Simulation summary

We ran r2SCAN on a Zn atom (bonded to 4 O at 1.96 to 2.02 Å) in amorphous In-Ga-Zn oxide (In:Ga:Zn = 1:3:6) (defect-free, quenched sample 5) (remark: such values missed their lab check; a learned potential made the glass) and found that its zinc-67 quadrupolar coupling C_Q is 5.8 MHz and its EFG asymmetry parameter η is 0.35.

When interstitial W in amorphous Si₂N₂O (lowest-energy site per supercell, averaged over supercells) is calculated with r2SCAN+rVV10 on r2SCAN geometries (remark: not checked against measurements; a learned potential made the glass; the guest binds to a flaw of the glass in some cells), the charge-state transition level (+2/+1) referenced to the VBM is 0.67 eV and the charge-state transition level (+1/0) referenced to the VBM is 1.58 eV.

When a C atom (bonded to 3 H and F) of intact adsorbed CH3F on clean C54-TiSi₂(001) (coverage = 0.64/nm2) is calculated with r2SCAN+rVV10 (remark: the thin slab distorts; the surface is metastable, as it has a lower form), the bond length d(C-H) is 1.09 angstrom, the bond length d(C-F) is 1.43 angstrom and the height above the topmost non-hydrogen atom of the adsorbate-free surface is 3.2 angstrom.

When the gas-phase dissociative ionization e⁻ + ZrCl3(dmae) → ZrCl3⁺ + dmae + 2 e⁻ (dmae: 2-dimethylaminoethoxo) is calculated with ωB97M-V//ωB97X-D3(BJ) (remark: not checked against measurements), the thermochemical reaction threshold ΔE(0 K) is 13.49 eV.

When the complex formed by a substitutional N atom and a substitutional C atom in germanium (at the measured lattice, charge 0, spin 1/2, about C3v symmetry, nucleus: Ge with 4 Ge at 2.44 to 2.50 Å, 3.88 Å from the atom with the most spin, mean of 6 alike) is calculated with PBEsol on HSE06 geometries, the local spin population from Voronoi analysis is 0.009 electrons.

We ran B2GP-PLYP-D3(BJ)//ωB97X-D3(BJ) on gaseous CoCp(C2Me2)(CO) (name: (2-butyne)(carbonyl)(cyclopentadienyl)cobalt) (remark: not checked against measurements; spin-contaminated) and found that its anion vertical detachment energy (after anion rearrangement) is 1.85 eV.

We ran rev-vdW-DF2 on the reaction Ir(EtCp)(chd)* + O* → Ir(chd)* + cyclo[C(CH2CH3)(O)CHCHCHCH]* on Ir(111) precovered with 7.4 O per nm² (1.61 nm² cell, chd: 1,3-cyclohexadiene) (remark: this method missed its lab check on clean surfaces' barriers; includes a transfer of charge that depends on the cell, and is probably overstated; an adsorbed state may be short-lived; the path may rise further; only an estimate, as no saddle converged) and found that its Ea relative to separately adsorbed reactants is 1.60 eV.

When the reaction O-H* + ZnEt2 → O-ZnEt* + C2H6 (first ligand exchange) on hydroxylated m-ZrO₂(001) with 7.5 bridging OH per nm² (A_cell = 1.07 nm²) is calculated with rev-vdW-DF2//r2SCAN+rVV10 (remark: r2SCAN+rVV10 missed its lab check on barriers), the reaction barrier with respect to the adsorbed initial state is 0.52 eV, the transition-state energy relative to the separated reactants is -0.31 eV, the reverse activation energy relative to the adsorbed products is 1.65 eV and the effective barrier with desorption included (largest climb from any state to a later one along the reaction path) is 0.52 eV.